Calculated properties

When the ScAuGe(10-10) surface in P6_3mc (film thickness 14.9 Å) is calculated with DFT (PBEsol), the density of states within about 0.2 eV of the Fermi level is 0.409 states/eV per atom.